DFT results

HSE06 + spin-orbit coupling predicts that Sn substituting for Si in atomic layer 2 of the interface between amorphous Ti0.50Si0.50 and Si (site 4, coordinated by 1 Ti and 4 Si, sample 15) has a segregation energy relative to the bulk of -0.17 eV and a change in electron Schottky barrier height of -0.06 eV. r²SCAN (our DFT code, on VASP's structure) predicts that the gallium dopant replacing silicon at site 1 of atomic plane 3 (coordinated by 4 Si) at the interface between silicon and amorphous Ti0.50Si0.50, sample 2 has a segregation energy relative to the bulk of -1.02 eV and a change in electron Schottky barrier height of 0.220 eV. HSE06 + spin-orbit coupling predicts that the boron dopant replacing silicon at site 1 of atomic plane 5 (coordinated by 4 Si) at the interface between silicon and amorphous Ti0.50Si0.50, sample 23 has a segregation energy relative to the bulk of -0.55 eV and a change in electron Schottky barrier height of 1.02 eV. HSE06 + spin-orbit coupling predicts that the arsenic dopant replacing silicon at site 1 of atomic plane 3 (coordinated by 4 Si) at the interface between silicon and amorphous Pt0.50Si0.50, sample 3 has a segregation energy relative to the bulk of -1.14 eV and a change in electron Schottky barrier height of -0.701 eV. HSE06 + spin-orbit coupling gives the boron dopant replacing silicon at site 2 of atomic plane 3 (coordinated by 4 Si) at the interface between silicon and amorphous Ni0.50Si0.50, sample 3 a segregation energy relative to the bulk of -0.3 eV and a change in electron Schottky barrier height of 0.524 eV. HSE06 + spin-orbit coupling gives Sn substituting for Si in atomic layer 1 of the interface between amorphous Mo0.33Si0.67 and Si (site 2, coordinated by 2 Mo and 3 Si, sample 1) a segregation energy relative to the bulk of -0.71 eV and a change in electron Schottky barrier height of 0.241 eV. HSE06 + spin-orbit coupling predicts that Ga_Si at the a-Ti0.50(Si,Ge)0.50/Si0.5Ge0.5 interface (wide sample 7, layer 3, site 1, nearest neighbors: 3 Ge, 1 Si) has a segregation energy relative to the bulk of -0.35 eV and a change in electron Schottky barrier height of 0.246 eV. r²SCAN (VASP, relaxed, k points: 4) predicts that P for Si in plane 3 (site 1, with 4 Si as neighbours) at a contact of amorphous Ti0.33Si0.67 on Si, sample 2 has a segregation energy relative to the bulk of -0.65 eV, a change in electron Schottky barrier height of -0.539 eV and a dopant-induced volume change of -1.27 Å3. r²SCAN (VASP, unrelaxed, k points: 2) predicts that the P dopant occupying void site 3, surrounded by 2 Ti, 2 Ge and 2 Si atoms, in the film of amorphous-Ti0.50(Si,Ge)0.50-on-Si0.5Ge0.5 contact sample 17 has a segregation energy relative to the bulk of -0.13 eV and a change in electron Schottky barrier height of 0.014 eV. r²SCAN (our DFT code, on VASP's structure, k points: 4) gives the Se_Ge defect at film site 7 of Ge/a-Ti0.50Ge0.50 interface sample 2 (coordination environment: 4 Ti, 1 Ge) a segregation energy relative to the bulk of -2.79 eV and a change in electron Schottky barrier height of 0.005 eV. r²SCAN (our DFT code, unrelaxed, spin orbit: False) predicts that the B_Si defect at film site 1 of Si/a-Hf0.50Si0.50 interface sample 4 (coordination environment: 3 Hf, 3 Si) has a segregation energy relative to the bulk of -0.84 eV and a change in electron Schottky barrier height of 0.098 eV. r²SCAN (VASP, unrelaxed, k points: 4) predicts that Se substituting for Si in atomic layer 1 of the interface between amorphous Ti0.50Si0.50 and Si (site 3, coordinated by 6 Ti and 2 Si, sample 11) has a segregation energy relative to the bulk of -1.88 eV and a change in electron Schottky barrier height of -0.032 eV. r²SCAN (VASP, relaxed) predicts that Al for Si in plane 2 (site 2, with 4 Si as neighbours) at a contact of amorphous Ti0.33Si0.67 on Si, sample 4 has a segregation energy relative to the bulk of -0.48 eV, a change in electron Schottky barrier height of 0.410 eV and a dopant-induced volume change of 1.39 Å3. r²SCAN (our DFT code, on VASP's structure, k points: 4) predicts that the C_Si defect at film site 12 of Si/a-Ti0.50Si0.50 interface sample 18 (coordination environment: 8 Ti, 1 Si) has a segregation energy relative to the bulk of 0.08 eV and a change in electron Schottky barrier height of 0.057 eV. HSE06 + spin-orbit coupling predicts that Sb in a void of the film (site 2, with 4 Zr and 5 Si as neighbours) at a contact of amorphous Zr0.50Si0.50 on Si, sample 2 has a segregation energy relative to the bulk of -1.25 eV and a change in electron Schottky barrier height of 0.05 eV. HSE06 + spin-orbit coupling predicts that Sb substituting for Si in plane 4 (site 6, 4 Si neighbors) at the a-Ti0.50Si0.50/Si interface, wide sample 6 has a segregation energy relative to the bulk of -0.59 eV and a change in electron Schottky barrier height of -0.428 eV. HSE06 + spin-orbit coupling predicts that In for Si in plane 1 (site 1, with 1 Ti and 4 Si as neighbours) at a contact of amorphous Ti0.50Si0.50 on Si, sample 10 has a segregation energy relative to the bulk of -1.02 eV and a change in electron Schottky barrier height of 0.075 eV. HSE06 + spin-orbit coupling predicts that As for Si in plane 2 (site 2, with 1 Ti and 4 Si as neighbours) at a contact of amorphous Ti0.50Si0.50 on Si, sample 26 has a segregation energy relative to the bulk of -0.55 eV and a change in electron Schottky barrier height of -0.110 eV. HSE06 + spin-orbit coupling predicts that the arsenic dopant replacing silicon at site 2 of atomic plane 2 (coordinated by 4 Si) at the interface between silicon and amorphous Mo0.33Si0.67, sample 1 has a segregation energy relative to the bulk of -0.83 eV and a change in electron Schottky barrier height of -0.164 eV. HSE06 + spin-orbit coupling gives the selenium dopant replacing silicon at site 1 of atomic plane 1 (coordinated by 4 Si) at the interface between silicon and amorphous Pt0.50Si0.50, sample 1 a segregation energy relative to the bulk of -1.68 eV and a change in electron Schottky barrier height of -0.558 eV. r²SCAN (our DFT code, on VASP's structure, k points: 4) gives S for Si in plane 2 (site 1, with 4 Si as neighbours) at a contact of amorphous Ti0.50Si0.50 on Si, sample 14 a segregation energy relative to the bulk of -2.07 eV and a change in electron Schottky barrier height of -0.09 eV. HSE06 (VASP, unrelaxed) gives the Al-doped a-Ti0.50(Si,Ge)0.50/Si0.5Ge0.5 contact (sample 9, dopant on Ge site 4 in plane 1, next to 3 Ti, 2 Ge and 1 Si) a segregation energy relative to the bulk of -0.65 eV and a change in electron Schottky barrier height of 0.253 eV. HSE06 + spin-orbit coupling gives As substituting for Si in atomic layer 2 (site 3, coordinated by 1 Ti, 2 Ge and 2 Si) in sample 2 of an amorphous Ti0.62(Si,Ge)0.38 contact on Si0.5Ge0.5 a segregation energy relative to the bulk of -0.99 eV and a change in electron Schottky barrier height of -0.100 eV. HSE06 + spin-orbit coupling predicts that P at film void site 2 (neighbors Zr ×3, Si ×3) in a-Zr0.50Si0.50/Si contact stack sample #2 has a segregation energy relative to the bulk of -1.64 eV and a change in electron Schottky barrier height of 0.180 eV. r²SCAN (VASP, unrelaxed, k points: 4, spin orbit: False) gives In for Ge in plane 4 (site 3, with 2 Ge and 2 Si as neighbours) at a contact of amorphous Ti0.50(Si,Ge)0.50 on Si0.5Ge0.5, sample 10 a segregation energy relative to the bulk of -0.24 eV and a change in electron Schottky barrier height of 0.539 eV. HSE06 (VASP, unrelaxed) gives the phosphorus dopant replacing silicon at site 1 of atomic plane 1 (coordinated by 4 Si) at the interface between silicon and amorphous Pt0.50Si0.50, sample 1 a segregation energy relative to the bulk of -0.73 eV and a change in electron Schottky barrier height of -0.412 eV. HSE06 + spin-orbit coupling predicts that C for Si in plane 2 (site 1, with 2 Ge and 2 Si as neighbours) at a contact of amorphous Ti0.50(Si,Ge)0.50 on Si0.5Ge0.5, sample 17 has a segregation energy relative to the bulk of -0.36 eV and a change in electron Schottky barrier height of 0.026 eV. r²SCAN (our DFT code, on VASP's structure, k points: 4, spin orbit: False) predicts that the antimony dopant replacing silicon at site 1 of atomic plane 2 (coordinated by 4 Si) at the interface between silicon and amorphous Ni0.50Si0.50, sample 3 has a segregation energy relative to the bulk of -0.75 eV and a change in electron Schottky barrier height of -0.543 eV. HSE06 + spin-orbit coupling predicts that the B-on-Ge defect in atomic layer 2 (site 3, next to 1 Ge and 3 Si atoms) of the Si0.5Ge0.5/amorphous Ti0.33(Si,Ge)0.67 junction, sample 1 has a segregation energy relative to the bulk of -0.26 eV and a change in electron Schottky barrier height of 0.557 eV. r²SCAN (our DFT code, unrelaxed) predicts that the gallium dopant replacing silicon at site 3 of atomic plane 3 (coordinated by 4 Si) at the interface between silicon and amorphous Ni0.50Si0.50, sample 4 has a segregation energy relative to the bulk of -0.15 eV and a change in electron Schottky barrier height of 0.377 eV. r²SCAN (VASP, relaxed, k points: 3) predicts that the S dopant in a void of the amorphous Ti0.50(Si,Ge)0.50 contact layer on Si0.5Ge0.5 (wide sample 3, site 1, coordinated by 1 Ti, 3 Ge and 3 Si) has a segregation energy relative to the bulk of -2.15 eV, a change in electron Schottky barrier height of -0.066 eV and a dopant-induced volume change of 9.90 Å3. r²SCAN (VASP, relaxed) predicts that the arsenic dopant replacing silicon at site 1 of atomic plane 2 (coordinated by 4 Si) at the interface between silicon and amorphous Ni0.50Si0.50, sample 3 has a segregation energy relative to the bulk of -0.91 eV, a change in electron Schottky barrier height of -0.547 eV and a dopant-induced volume change of 2.15 Å3.